Relaxed structures from a DFT study of Zr on Ga's site in Ga3AlP4 (P-43m)

They can include metastable forms and reference structures, such as a clean host or a free molecule. Learned potentials proposed many of the starting structures, and made any amorphous part.

A periodic cell (Al6Ga17P24Zr, charge +1), relaxed in r2SCAN with forces of up to 0.15 eV/Å left:
48
Lattice="-5.4595 -5.4595 5.4595 -5.4595 5.4595 5.4595 -5.4595 0 -10.9189" pbc="T T T"
P -6.912 1.263 -6.741
Ga -8.145 -2.707 -5.495
Al -5.431 -0.035 -5.425
Ga -8.231 2.75 -5.423
P -9.471 -4.187 -4.171
P -6.813 -1.38 -4.076
P -9.563 1.363 -4.082
P -4.083 1.359 -4.087
Ga -8.132 0.047 -2.751
Zr -10.922 -2.707 -2.722
Ga -2.728 -0.017 -2.73
Ga -10.917 2.738 -2.729
P -4.092 -1.364 -1.358
P -12.271 1.365 -1.375
P -6.799 1.383 -1.36
P -9.546 4.083 -1.36
P -9.449 -1.265 -1.264
Al -10.923 0.046 0.043
Al -5.455 -0.003 -0.003
Ga -8.181 2.723 0.004
Ga -8.138 -2.752 0.053
P -12.265 -1.379 1.357
P -6.804 -1.353 1.384
P -9.543 1.385 1.387
P -4.097 1.365 1.357
P -6.822 4.094 1.358
Ga -10.905 -2.733 2.722
Ga -5.467 -2.737 2.736
Ga -8.186 -0.001 2.729
Ga -2.773 -0.048 2.698
Ga -5.465 2.729 2.708
Ga -13.602 -0.045 2.76
Ga -10.907 2.728 2.752
P -6.831 -4.102 4.085
P -9.568 -1.352 4.074
P -4.111 -1.381 4.102
P -12.275 1.364 4.102
P -6.828 1.383 4.072
P -4.101 4.081 4.079
Ga -8.235 -2.753 5.404
Al -5.45 0.045 5.417
Al -5.486 5.426 5.428
Al -10.92 -0.004 5.463
Ga -8.192 2.723 5.452
P -6.923 -1.268 6.723
P -9.571 1.381 6.817
P -6.829 4.081 6.82
Ga -8.24 0.046 8.209

A periodic cell (Al6Ga17P24Zr, charge -1, atomic moments summing to 1.1 μB), relaxed in r2SCAN with forces of up to 0.15 eV/Å left:
48
Lattice="-5.4595 -5.4595 5.4595 -5.4595 5.4595 5.4595 -5.4595 0 -10.9189" pbc="T T T"
P -9.573 -1.386 -6.797
P -6.93 1.26 -6.718
Ga -8.146 -2.74 -5.482
Al -5.464 -0.03 -5.435
Ga -8.232 2.719 -5.433
P -9.456 -4.181 -4.184
P -6.809 -1.387 -4.071
P -9.573 1.356 -4.074
P -12.281 4.093 -4.093
Zr -10.929 -2.719 -2.718
Ga -5.458 -2.732 -2.697
Ga -8.144 0.03 -2.728
Ga -2.729 -0.013 -2.731
Ga -10.919 2.726 -2.728
P -12.263 1.356 -1.381
P -6.781 1.394 -1.373
P -9.552 4.092 -1.368
P -4.092 -1.362 -1.35
P -9.436 -1.265 -1.264
Ga -8.146 -2.722 0.036
Al -10.893 0.03 0.019
Al -5.454 0.006 0.006
Ga -8.184 2.727 -0.012
P -12.263 -1.382 1.336
P -9.534 -4.107 1.358
P -6.799 -1.354 1.396
P -9.548 1.396 1.39
P -4.087 1.356 1.356
P -6.822 4.095 1.352
Ga -10.899 -2.724 2.693
Ga -13.615 -0.035 2.712
Ga -8.186 0.009 2.728
Ga -2.761 -0.042 2.746
Ga -5.451 2.731 2.7
Ga -5.475 -2.728 2.762
P -6.84 -4.11 4.097
P -9.574 -1.355 4.063
P -12.284 1.356 4.106
P -6.822 1.394 4.067
P -4.101 4.079 4.075
Ga -8.224 -2.725 5.417
Al -5.477 0.028 5.44
Al -5.448 5.438 5.441
Al -10.921 0.003 5.455
Ga -8.186 2.727 5.467
P -6.937 -1.267 6.719
P -9.591 1.395 6.827
Ga -8.227 0.034 8.18

A periodic cell (Al6Ga17P24Zr, charge -3), relaxed in r2SCAN with forces of up to 0.17 eV/Å left:
48
Lattice="-5.4595 -5.4595 5.4595 -5.4595 5.4595 5.4595 -5.4595 0 -10.9189" pbc="T T T"
P -6.818 -1.355 -9.543
P -9.569 -1.398 -6.794
P -6.962 1.281 -6.699
Ga -8.115 -2.741 -5.498
Al -10.921 -0.006 -5.455
Al -5.446 -0.013 -5.458
Al -10.912 -5.437 -5.439
Ga -8.262 2.744 -5.419
P -9.475 -4.084 -4.154
P -6.782 -1.382 -4.098
P -9.585 1.35 -4.06
Zr -10.969 -2.724 -2.667
Ga -8.136 0.013 -2.747
Ga -2.729 -0.018 -2.73
Ga -10.919 2.725 -2.723
P -12.252 1.327 -1.4
P -6.783 1.399 -1.378
P -9.546 4.11 -1.385
P -4.094 -1.359 -1.344
P -9.41 -1.309 -1.285
Ga -8.109 -2.744 0.039
Al -10.885 -0.009 -0.023
Al -5.458 0.013 -0.001
Ga -8.187 2.734 -0.021
P -12.266 -1.378 1.323
P -9.524 -4.105 1.354
P -6.793 -1.342 1.397
P -9.553 1.378 1.366
P -4.105 1.357 1.357
P -6.822 4.092 1.357
Ga -10.899 -2.722 2.686
Ga -13.616 -0.002 2.689
Ga -8.189 0.017 2.725
Ga -2.77 -0.041 2.743
Ga -5.459 2.726 2.718
Ga -5.478 -2.728 2.759
Ga -10.904 2.722 2.753
P -6.848 -4.11 4.095
P -9.587 -1.348 4.059
P -12.259 1.347 4.108
P -6.82 1.372 4.091
P -4.127 4.103 4.107
Ga -8.247 -2.743 5.398
Al -10.918 0.003 5.465
Ga -8.18 2.734 5.471
P -6.936 -1.315 6.723
P -9.589 1.398 6.831
Ga -8.225 0.011 8.175

A periodic cell (Al6Ga17P24Zr, charge -3, atomic moments summing to 1 μB), relaxed in r2SCAN with forces of up to 0.18 eV/Å left:
48
Lattice="-5.4595 -5.4595 5.4595 -5.4595 5.4595 5.4595 -5.4595 0 -10.9189" pbc="T T T"
P -6.819 -1.361 -9.554
P -6.968 1.23 -6.671
Ga -8.146 -2.736 -5.484
Al -5.457 -0.038 -5.421
Ga -8.234 2.734 -5.428
P -9.46 -4.174 -4.201
P -6.811 -1.394 -4.065
P -9.579 1.371 -4.064
Zr -10.955 -2.802 -2.686
Ga -8.162 0.024 -2.721
Ga -2.729 -0.006 -2.733
Ga -10.921 2.729 -2.724
P -4.095 -1.351 -1.352
P -12.261 1.362 -1.386
P -6.782 1.396 -1.37
P -9.554 4.099 -1.364
P -9.466 -1.294 -1.289
Ga -8.152 -2.707 0.021
Al -10.89 0.026 -0.002
Al -5.446 0.019 0.003
Ga -8.186 2.733 -0.013
P -12.251 -1.381 1.334
P -9.538 -4.104 1.351
P -6.792 -1.333 1.392
P -9.551 1.39 1.38
P -4.077 1.357 1.358
P -6.818 4.107 1.354
Ga -10.895 -2.725 2.697
Ga -2.772 -0.052 2.742
Ga -13.617 -0.031 2.704
Ga -8.179 0.028 2.724
Ga -5.451 2.728 2.697
Ga -5.477 -2.729 2.758
Ga -10.916 2.717 2.764
P -6.838 -4.106 4.1
P -4.125 -1.391 4.124
P -9.573 -1.331 4.062
P -12.29 1.349 4.102
P -6.814 1.391 4.075
P -4.096 4.08 4.068
Ga -8.211 -2.702 5.428
Al -5.451 5.436 5.428
Al -10.923 0.013 5.453
Al -5.47 0.027 5.455
Ga -8.181 2.737 5.462
P -6.888 -1.294 6.737
P -9.587 1.396 6.821
Ga -8.204 0.026 8.159

A periodic cell (Al6Ga17P24Zr, charge -2, atomic moments summing to 0.8 μB), relaxed in r2SCAN with forces of up to 0.14 eV/Å left:
48
Lattice="-5.4595 -5.4595 5.4595 -5.4595 5.4595 5.4595 -5.4595 0 -10.9189" pbc="T T T"
P -9.562 -1.382 -6.803
P -6.922 1.269 -6.703
Ga -8.142 -2.747 -5.488
Al -5.458 -0.035 -5.431
Ga -8.237 2.717 -5.429
P -9.475 -4.16 -4.189
P -6.803 -1.398 -4.073
P -9.577 1.353 -4.07
P -12.277 4.093 -4.091
Zr -10.934 -2.715 -2.708
Ga -5.453 -2.736 -2.691
Ga -8.148 0.019 -2.729
Ga -2.73 -0.014 -2.732
Ga -10.92 2.717 -2.727
P -12.263 1.348 -1.385
P -6.785 1.393 -1.375
P -9.555 4.092 -1.369
P -4.094 -1.352 -1.348
P -9.44 -1.273 -1.252
Ga -8.14 -2.724 0.04
Al -10.896 0.03 0.021
Al -5.454 0.009 0.005
Ga -8.186 2.732 -0.014
P -12.271 -1.376 1.338
P -9.536 -4.108 1.359
P -6.792 -1.347 1.399
P -9.548 1.394 1.389
P -4.088 1.358 1.354
P -6.822 4.101 1.353
Ga -10.902 -2.719 2.688
Ga -13.628 -0.02 2.708
Ga -8.187 0.005 2.728
Ga -2.751 -0.029 2.744
Ga -5.457 2.728 2.699
Ga -5.471 -2.724 2.765
P -6.838 -4.113 4.093
P -9.581 -1.348 4.063
P -12.283 1.352 4.11
P -6.824 1.391 4.071
P -4.105 4.073 4.078
Ga -8.226 -2.728 5.408
Al -5.469 0.026 5.434
Al -5.453 5.438 5.438
Al -10.921 0.004 5.458
Ga -8.185 2.735 5.466
P -6.924 -1.281 6.704
P -9.586 1.394 6.829
Ga -8.22 0.019 8.171

A periodic cell (Al6Ga17P24Zr, charge -2, atomic moments summing to 1.4 μB), relaxed in r2SCAN with forces of up to 0.17 eV/Å left:
48
Lattice="-5.4595 -5.4595 5.4595 -5.4595 5.4595 5.4595 -5.4595 0 -10.9189" pbc="T T T"
P -6.965 1.23 -6.684
Ga -8.147 -2.725 -5.483
Al -5.465 -0.035 -5.422
Ga -8.229 2.738 -5.429
P -9.436 -4.197 -4.21
P -6.82 -1.385 -4.06
P -9.576 1.374 -4.064
Zr -10.944 -2.808 -2.711
Ga -5.463 -2.741 -2.699
Ga -8.168 0.029 -2.717
Ga -2.728 -0.004 -2.731
Ga -10.919 2.746 -2.726
P -4.095 -1.362 -1.353
P -12.259 1.372 -1.388
P -6.784 1.396 -1.37
P -9.549 4.103 -1.36
P -9.473 -1.291 -1.298
Ga -8.161 -2.707 0.018
Al -10.895 0.024 -0.005
Al -5.45 0.017 0.003
Ga -8.185 2.727 -0.008
P -12.248 -1.386 1.337
P -9.536 -4.104 1.353
P -1.367 -1.356 1.364
P -6.801 -1.343 1.39
P -9.556 1.391 1.381
P -4.079 1.357 1.357
P -6.815 4.099 1.353
Ga -10.893 -2.733 2.702
Ga -2.777 -0.054 2.746
Ga -13.607 -0.042 2.709
Ga -8.181 0.036 2.726
Ga -5.446 2.727 2.697
Ga -5.481 -2.734 2.754
P -6.84 -4.104 4.104
P -4.131 -1.392 4.124
P -9.566 -1.342 4.063
P -12.289 1.353 4.104
P -6.809 1.393 4.073
Ga -8.209 -2.702 5.434
Al -5.446 5.433 5.43
Al -10.919 0.014 5.454
Al -5.469 0.027 5.462
Ga -8.182 2.727 5.461
P -6.898 -1.279 6.746
P -9.587 1.397 6.825
Ga -8.204 0.036 8.169
P -9.55 -1.376 9.524

A periodic cell (Al6Ga17P24Zr, atomic moments summing to 0.6 μB), relaxed in r2SCAN with forces of up to 0.16 eV/Å left:
48
Lattice="-5.4595 -5.4595 5.4595 -5.4595 5.4595 5.4595 -5.4595 0 -10.9189" pbc="T T T"
P -6.924 1.251 -6.741
Ga -8.153 -2.727 -5.48
Al -5.441 -0.03 -5.44
Ga -8.224 2.731 -5.437
P -9.456 -4.201 -4.17
P -6.807 -1.378 -4.081
P -9.561 1.363 -4.078
Zr -10.921 -2.711 -2.722
Ga -5.456 -2.733 -2.708
Ga -2.728 -0.016 -2.731
Ga -8.121 0.051 -2.735
Ga -10.918 2.731 -2.729
P -4.095 -1.364 -1.356
P -12.275 1.364 -1.379
P -6.776 1.404 -1.372
P -9.541 4.083 -1.367
P -9.43 -1.252 -1.28
Ga -8.142 -2.734 0.03
Al -10.909 0.035 0.018
Al -5.457 0.004 -0.002
Ga -8.18 2.723 -0.003
P -12.248 -1.391 1.338
P -9.531 -4.106 1.357
P -6.81 -1.35 1.385
P -9.549 1.387 1.384
P -4.094 1.354 1.361
P -6.819 4.095 1.356
Ga -10.883 -2.724 2.702
Ga -13.598 -0.055 2.722
Ga -2.778 -0.056 2.737
Ga -8.186 0.008 2.729
Ga -5.457 2.728 2.708
Ga -5.489 -2.727 2.755
P -6.841 -4.108 4.101
P -4.128 -1.392 4.122
P -9.562 -1.35 4.074
P -12.277 1.352 4.098
P -6.823 1.386 4.074
P -4.107 4.084 4.083
Ga -8.227 -2.735 5.426
Al -5.466 0.033 5.442
Al -5.474 5.431 5.444
Al -10.917 0.002 5.462
Ga -8.193 2.723 5.459
P -6.942 -1.256 6.74
P -9.596 1.403 6.829
P -6.835 4.083 6.827
Ga -8.251 0.05 8.191

A periodic cell (Al12Ga35P48Zr, charge +1), relaxed in r2SCAN:
96
Lattice="5.4595 10.9189 5.4595 5.4595 5.4595 -10.9189 -5.4595 10.9189 -5.4595" pbc="T T T"
P 1.364 15.013 -12.283
Ga 2.736 13.65 -10.912
Al 0.012 16.343 -10.878
Ga 2.773 19.095 -10.876
P 4.025 9.627 -9.612
P 1.35 12.295 -9.566
P 4.096 15.019 -9.554
P 1.364 17.748 -9.552
P -1.375 15.003 -9.539
P 4.108 20.485 -9.541
Zr 5.47 8.15 -8.179
Ga 2.689 10.969 -8.163
Ga 0.003 13.657 -8.189
Ga 5.46 13.655 -8.188
Ga 2.734 16.379 -8.184
Ga 5.459 19.101 -8.189
Ga 2.727 21.839 -8.182
Ga 5.458 24.564 -8.189
P 1.353 9.562 -6.827
P 6.907 9.646 -6.757
P -1.35 12.281 -6.841
P 4.097 12.294 -6.818
P 1.366 15.017 -6.828
P 6.822 15.019 -6.827
P 4.094 17.746 -6.823
P 1.363 20.474 -6.826
P 6.811 20.482 -6.838
P 4.094 23.207 -6.822
P 3.99 6.74 -6.726
Al -0.002 10.926 -5.453
Ga 8.184 13.649 -5.466
Ga -2.681 13.682 -5.515
Ga 2.726 13.656 -5.454
Al 0.01 16.382 -5.464
Al 5.45 16.373 -5.463
Ga 2.728 19.109 -5.461
Ga 8.15 19.093 -5.501
Al 5.45 21.834 -5.461
Ga 2.676 8.222 -5.408
Al 5.447 10.954 -5.423
P -3.992 12.201 -4.194
P 1.342 6.822 -4.083
P -1.35 9.54 -4.101
P 4.093 9.56 -4.088
P 1.364 12.288 -4.097
P 6.827 12.3 -4.082
P -1.357 15.02 -4.097
P 4.091 15.018 -4.092
P 9.551 15.012 -4.098
P 1.366 17.745 -4.101
P 6.812 17.748 -4.102
P 4.091 20.474 -4.096
Ga 8.139 16.335 -2.755
Ga -2.68 16.435 -2.756
Ga 2.732 5.468 -2.73
Ga 0.001 8.193 -2.721
Ga 5.459 8.19 -2.723
Ga -2.681 10.878 -2.705
Ga 2.727 10.928 -2.723
Ga 5.445 13.647 -2.725
Ga 0.007 13.65 -2.73
Ga 2.728 16.382 -2.73
Ga 0.009 19.112 -2.743
Ga 5.45 19.11 -2.731
Ga 2.729 21.842 -2.737
P 1.359 4.103 -1.375
P -1.371 6.832 -1.37
P 4.097 6.825 -1.363
P 1.366 9.56 -1.367
P -1.353 12.286 -1.359
P 4.093 12.284 -1.36
P 1.367 15.014 -1.369
P 6.806 15.001 -1.359
P 4.096 17.744 -1.367
P -1.34 17.761 -1.357
P 1.373 20.466 -1.383
Al 0.014 5.492 -0.026
Ga 2.735 8.197 -0.006
Al 0.011 10.916 0.007
Al 5.459 10.917 -0.002
Ga 2.729 13.649 -0.001
Ga 8.185 13.644 0.003
Al 0.012 16.375 -0.001
Al 5.45 16.378 -0.001
Ga 2.731 19.105 -0.005
P 1.365 6.838 1.359
P 4.096 9.557 1.362
P 1.366 12.289 1.364
P 6.817 12.285 1.363
P 4.091 15.015 1.364
P 1.364 17.75 1.361
Ga 2.728 10.916 2.723
Ga 5.458 13.65 2.723
Ga 2.728 16.38 2.723
P 4.094 12.286 4.089
Al 5.446 10.883 5.419

A periodic cell (Al12Ga35P48Zr, charge -1, atomic moments summing to 1.1 μB), relaxed in r2SCAN:
96
Lattice="5.4595 10.9189 5.4595 5.4595 5.4595 -10.9189 -5.4595 10.9189 -5.4595" pbc="T T T"
Ga 2.728 10.922 -13.647
Ga 0 13.66 -13.648
P 1.368 15.024 -12.285
Ga 2.725 13.65 -10.924
Al -0.022 16.352 -10.903
Ga 2.758 19.118 -10.897
P 3.987 9.659 -9.656
P 1.338 12.311 -9.568
P 4.094 15.015 -9.556
P 1.36 17.742 -9.566
P 6.819 17.74 -9.554
P -1.374 15.001 -9.531
P 4.111 20.484 -9.54
Ga 0.008 8.186 -8.191
Zr 5.45 8.209 -8.192
Ga -2.718 10.924 -8.193
Ga 2.691 10.953 -8.2
Ga -0.003 13.649 -8.195
Ga 5.458 13.64 -8.193
Ga 2.724 16.381 -8.195
Ga 5.457 19.108 -8.192
Ga 2.728 21.845 -8.188
P 1.368 9.553 -6.826
P -1.328 12.275 -6.846
P 4.095 12.28 -6.822
P 1.366 15.01 -6.834
P 6.82 15.014 -6.83
P 4.099 17.738 -6.828
P 9.558 17.735 -6.818
P 1.362 20.471 -6.83
P 6.802 20.477 -6.845
P 4.095 23.21 -6.823
P 4.01 6.738 -6.74
P 6.927 9.659 -6.737
Ga 2.725 2.73 -5.452
Ga -2.724 8.191 -5.465
Al 0.01 10.908 -5.468
Ga -2.697 13.621 -5.484
Ga 2.73 13.644 -5.464
Ga 8.194 13.654 -5.457
Al 0 16.365 -5.468
Al 5.459 16.372 -5.455
Ga 2.733 19.103 -5.466
Ga 8.159 19.112 -5.488
Al 5.456 21.838 -5.462
Al -0.009 5.459 -5.444
Ga 2.698 8.164 -5.433
Al 5.476 10.937 -5.434
P -4.01 12.2 -4.172
P 1.339 6.816 -4.063
P -1.335 9.535 -4.107
P 4.088 9.556 -4.103
P 1.361 12.283 -4.1
P 6.818 12.312 -4.074
P -1.363 15.015 -4.102
P 4.089 15.01 -4.093
P 9.549 15.021 -4.095
P 1.363 17.735 -4.113
P 6.821 17.735 -4.098
P 4.096 20.468 -4.1
Ga -2.697 10.892 -2.75
Ga -0.001 2.727 -2.72
Ga 2.723 5.453 -2.721
Ga -0.004 8.185 -2.728
Ga 5.455 8.187 -2.741
Ga 2.725 10.91 -2.734
Ga -0.005 13.646 -2.733
Ga 5.443 13.646 -2.712
Ga 8.159 16.346 -2.705
Ga -2.685 16.411 -2.72
Ga 2.729 16.38 -2.734
Ga 0.022 19.112 -2.746
P 1.368 4.089 -1.358
P -1.369 6.846 -1.378
P 4.099 6.823 -1.367
P 1.36 9.551 -1.367
P -1.36 12.281 -1.363
P 4.083 12.273 -1.362
P 1.363 15.015 -1.37
P 4.098 17.74 -1.367
P -1.329 17.777 -1.364
P 1.378 20.463 -1.394
P 6.787 14.995 -1.347
Al -0.011 5.478 -0.028
Ga 2.728 8.184 -0.003
Al 0 10.915 -0.005
Al 5.459 10.915 -0.003
Ga 2.724 13.644 0
Al 0.006 16.383 0
Al 0.023 21.81 -0.014
P 1.366 6.821 1.357
P 4.097 9.552 1.358
P 6.817 12.281 1.365
P 4.086 15.008 1.369
P 1.365 17.752 1.363
Ga 2.736 10.917 2.731

A periodic cell (Al12Ga35P48Zr, atomic moments summing to 0.6 μB), relaxed in r2SCAN:
96
Lattice="5.4595 10.9189 5.4595 5.4595 5.4595 -10.9189 -5.4595 10.9189 -5.4595" pbc="T T T"
Ga 2.727 10.917 -13.644
Ga -0.001 13.651 -13.646
P 4.09 12.291 -12.284
P 1.367 15.019 -12.285
Ga 2.727 13.647 -10.918
Al -0.005 16.358 -10.904
Ga 2.774 19.104 -10.884
P 3.994 9.639 -9.632
P 1.339 12.304 -9.567
P 4.094 15.015 -9.556
P 1.36 17.746 -9.563
P 6.824 17.742 -9.551
P -1.375 15.01 -9.545
P 4.116 20.483 -9.54
Ga -0.002 8.188 -8.187
Zr 5.467 8.189 -8.188
Ga -2.722 10.928 -8.189
Ga 2.684 10.957 -8.187
Ga 5.459 13.643 -8.192
Ga 0 13.66 -8.199
Ga 2.728 16.38 -8.194
Ga 5.46 19.104 -8.188
Ga 2.728 21.839 -8.188
P 1.359 9.557 -6.823
P -1.332 12.283 -6.844
P 4.093 12.282 -6.824
P 1.366 15.016 -6.833
P 6.822 15.014 -6.83
P 4.095 17.741 -6.828
P 9.556 17.743 -6.817
P 1.362 20.471 -6.83
P 6.802 20.478 -6.837
P 4.091 23.207 -6.823
P 3.989 6.743 -6.75
P 6.931 9.648 -6.741
Ga -2.724 8.19 -5.458
Al 0.005 10.916 -5.46
Ga -2.685 13.647 -5.496
Ga 2.727 13.647 -5.464
Ga 8.191 13.651 -5.462
Al 0.008 16.378 -5.466
Al 5.451 16.369 -5.462
Ga 2.732 19.107 -5.463
Ga 8.147 19.102 -5.489
Al 5.449 21.836 -5.46
Ga 2.683 8.183 -5.421
Al 5.457 10.937 -5.438
P -3.987 12.199 -4.174
P 1.335 6.81 -4.072
P -1.332 9.533 -4.1
P 4.088 9.553 -4.1
P 1.364 12.284 -4.099
P 6.821 12.298 -4.086
P -1.354 15.02 -4.102
P 4.087 15.01 -4.095
P 9.548 15.017 -4.091
P 1.366 17.744 -4.103
P 6.807 17.737 -4.1
P 4.092 20.473 -4.094
Ga -0.001 2.729 -2.724
Ga 2.726 5.458 -2.726
Ga -0.001 8.179 -2.72
Ga 5.455 8.187 -2.735
Ga -2.681 10.88 -2.731
Ga 2.723 10.913 -2.73
Ga 0.002 13.647 -2.732
Ga 5.439 13.637 -2.723
Ga 8.137 16.337 -2.723
Ga -2.676 16.419 -2.73
Ga 2.729 16.38 -2.732
Ga 0.02 19.119 -2.737
P 1.365 4.093 -1.361
P 4.097 6.823 -1.366
P 1.363 9.548 -1.366
P -1.35 12.279 -1.36
P 4.085 12.272 -1.363
P 1.367 15.013 -1.369
P 6.786 14.989 -1.355
P 4.095 17.742 -1.364
P -1.327 17.77 -1.359
P 1.378 20.474 -1.376
Al 0.002 5.475 -0.017
Ga 2.731 8.186 -0.001
Al 0.009 10.912 0.003
Al 5.459 10.914 -0.002
Ga 2.726 13.643 0
Ga 8.182 13.647 0.005
Al 0.014 16.379 0.002
Al 5.444 16.371 0.008
Al 0.001 21.815 -0.013
P 1.368 6.822 1.362
P 4.097 9.553 1.363
P 6.817 12.283 1.366
P 4.085 15.007 1.371
P 1.367 17.75 1.367
Ga 2.735 10.918 2.731

A periodic cell (Al6Ga17P24Zr, charge +1), relaxed in HSE06:
48
Lattice="-5.4595 -5.4595 5.4595 -5.4595 5.4595 5.4595 -5.4595 0 -10.9189" pbc="T T T"
P -6.899 1.273 -6.751
Ga -8.148 -2.708 -5.49
Al -5.432 -0.032 -5.426
Ga -8.228 2.75 -5.428
P -9.484 -4.177 -4.161
P -6.813 -1.378 -4.077
P -9.563 1.363 -4.086
P -4.086 1.358 -4.087
Zr -10.922 -2.708 -2.721
Ga -8.135 0.046 -2.75
Ga -2.727 -0.016 -2.73
Ga -10.917 2.737 -2.729
P -4.09 -1.364 -1.357
P -12.271 1.365 -1.372
P -6.798 1.381 -1.359
P -9.55 4.085 -1.36
P -9.46 -1.275 -1.274
Ga -8.141 -2.756 0.047
Al -10.924 0.042 0.04
Al -5.454 -0.005 -0.004
Ga -8.183 2.725 0.002
P -12.265 -1.378 1.358
P -6.809 -1.353 1.379
P -9.546 1.382 1.384
P -4.1 1.361 1.36
P -6.824 4.095 1.356
Ga -10.903 -2.73 2.725
Ga -5.469 -2.732 2.734
Ga -8.186 0.001 2.729
Ga -2.768 -0.046 2.699
Ga -5.467 2.731 2.707
Ga -13.607 -0.043 2.759
Ga -10.906 2.73 2.751
P -6.828 -4.102 4.086
P -9.564 -1.352 4.08
P -4.11 -1.38 4.103
P -12.273 1.361 4.099
P -6.826 1.382 4.075
P -4.102 4.083 4.078
Ga -8.232 -2.756 5.411
Al -5.45 0.042 5.42
Al -5.483 5.429 5.428
Al -10.921 -0.005 5.463
Ga -8.19 2.725 5.455
P -6.911 -1.278 6.734
P -9.573 1.38 6.817
P -6.823 4.084 6.819
Ga -8.237 0.046 8.208

A periodic cell (Al6Ga17P24Zr, net moment 1 μB), relaxed in HSE06 with forces of up to 0.16 eV/Å left:
48
Lattice="-5.4595 -5.4595 5.4595 -5.4595 5.4595 5.4595 -5.4595 0 -10.9189" pbc="T T T"
P -6.824 -1.366 -9.549
P -6.908 1.267 -6.759
Ga -8.158 -2.735 -5.473
Al -5.449 -0.023 -5.443
Ga -8.218 2.724 -5.444
P -9.473 -4.186 -4.152
P -6.81 -1.378 -4.081
P -9.565 1.364 -4.083
Zr -10.921 -2.708 -2.723
Ga -5.45 -2.729 -2.713
Ga -8.131 0.047 -2.736
Ga -2.727 -0.007 -2.73
Ga -10.917 2.731 -2.729
P -4.091 -1.361 -1.357
P -12.269 1.364 -1.375
P -6.782 1.392 -1.365
P -9.549 4.095 -1.371
P -9.441 -1.27 -1.294
Ga -8.147 -2.736 0.022
Al -10.906 0.024 0.012
Al -5.451 0.002 0.003
Ga -8.185 2.732 -0.01
P -12.244 -1.398 1.339
P -9.538 -4.102 1.355
P -6.814 -1.351 1.38
P -9.549 1.384 1.374
P -4.094 1.353 1.372
P -6.823 4.097 1.356
Ga -10.886 -2.729 2.714
Ga -5.487 -2.729 2.745
Ga -13.601 -0.052 2.715
Ga -2.774 -0.055 2.744
Ga -8.187 0.011 2.729
Ga -5.463 2.73 2.712
P -6.835 -4.102 4.103
P -4.13 -1.399 4.123
P -9.559 -1.35 4.08
P -12.277 1.354 4.087
P -6.824 1.385 4.085
P -4.106 4.082 4.082
Ga -8.225 -2.735 5.435
Al -5.468 0.024 5.448
Al -5.466 5.438 5.445
Al -10.924 0.003 5.457
Ga -8.188 2.732 5.467
P -6.932 -1.27 6.753
P -9.59 1.393 6.823
Ga -8.242 0.047 8.193

A periodic cell (Al6Ga17P24Zr, charge -1, net moment 2 μB), relaxed in HSE06 with forces of up to 0.14 eV/Å left:
48
Lattice="-5.4595 -5.4595 5.4595 -5.4595 5.4595 5.4595 -5.4595 0 -10.9189" pbc="T T T"
P -6.82 -1.358 -9.545
P -9.576 -1.4 -6.796
P -6.907 1.275 -6.738
Ga -8.151 -2.752 -5.471
Al -10.9 5.435 -5.475
Al -5.474 -0.029 -5.439
Ga -8.224 2.71 -5.446
P -9.478 -4.172 -4.17
P -6.812 -1.39 -4.066
P -4.078 1.349 -4.109
P -9.569 1.359 -4.072
Zr -10.927 -2.709 -2.721
Ga -5.459 -2.729 -2.69
Ga -8.155 0.021 -2.718
Ga -2.727 -0.005 -2.73
Ga -10.915 2.73 -2.729
P -12.264 1.359 -1.388
P -6.791 1.394 -1.37
P -9.551 4.104 -1.372
P -4.09 -1.356 -1.345
P -9.454 -1.279 -1.27
Ga -8.15 -2.72 0.026
Al -10.901 0.022 0.011
Al -5.457 0.01 0.005
Ga -8.195 2.732 -0.011
P -12.257 -1.397 1.337
P -6.824 4.103 1.345
P -6.807 -1.35 1.394
P -9.564 1.393 1.385
P -4.084 1.352 1.358
Ga -10.894 -2.731 2.7
Ga -13.617 -0.034 2.697
Ga -8.186 0.022 2.729
Ga -5.455 2.731 2.691
Ga -5.48 -2.73 2.757
Ga -2.759 -0.038 2.76
P -6.834 -4.109 4.107
P -9.569 -1.349 4.064
P -12.286 1.348 4.101
P -6.81 1.394 4.075
P -4.104 4.072 4.068
Ga -8.221 -2.718 5.427
Al -5.47 0.021 5.446
Al -10.916 0.009 5.456
Ga -8.178 2.734 5.47
P -6.918 -1.278 6.726
P -9.581 1.395 6.831
Ga -8.218 0.021 8.175

A periodic cell (Al6Ga17P24Zr, charge -3), relaxed in HSE06 with forces of up to 0.18 eV/Å left:
48
Lattice="-5.4595 -5.4595 5.4595 -5.4595 5.4595 5.4595 -5.4595 0 -10.9189" pbc="T T T"
P -6.813 -1.351 -9.546
P -9.576 -1.401 -6.788
P -6.956 1.301 -6.713
Ga -8.12 -2.742 -5.495
Al -5.454 -0.008 -5.468
Al -10.898 -5.429 -5.428
Al -10.925 -0.021 -5.435
Ga -8.257 2.75 -5.425
P -9.488 -4.053 -4.136
P -6.782 -1.385 -4.099
P -9.578 1.35 -4.065
Zr -10.974 -2.712 -2.652
Ga -8.141 0.004 -2.746
Ga -2.73 -0.011 -2.729
Ga -10.914 2.726 -2.728
P -12.248 1.333 -1.404
P -6.79 1.395 -1.376
P -9.546 4.112 -1.384
P -4.095 -1.356 -1.345
P -9.409 -1.331 -1.293
Ga -8.106 -2.75 0.039
Al -10.887 -0.023 -0.04
Al -5.456 0.017 0.001
Ga -8.192 2.737 -0.02
P -9.531 -4.107 1.349
P -12.256 -1.384 1.325
P -6.794 -1.336 1.399
P -9.563 1.37 1.354
P -4.1 1.354 1.366
P -6.823 4.101 1.354
Ga -10.896 -2.725 2.694
Ga -13.629 -0.006 2.675
Ga -8.186 0.03 2.726
Ga -10.901 2.722 2.75
Ga -5.466 2.727 2.716
Ga -5.478 -2.729 2.755
Ga -2.764 -0.045 2.75
P -6.837 -4.113 4.101
P -9.584 -1.338 4.058
P -12.268 1.342 4.091
P -6.811 1.37 4.105
P -4.132 4.1 4.102
Ga -8.249 -2.747 5.398
Al -10.921 0.011 5.459
Ga -8.178 2.739 5.474
P -6.935 -1.341 6.736
P -9.584 1.393 6.831
Ga -8.217 0.004 8.177
